With HSE06@PBE, we obtain for LaZnPO (space group P4/nmm) ((100) biaxial strain, ε_∥ = +1%, ε_⊥ = 0) a calculated direct band gap of 1.465 eV. Experimentally, unstrained LaZnPO (P4/nmm) has a band gap of 1.5 eV (approximate).

With PBE+D3(BJ), we obtain for AlS (space group P6_3mc) (keeping the GaS lattice) a calculated direct band gap of 2.360 eV.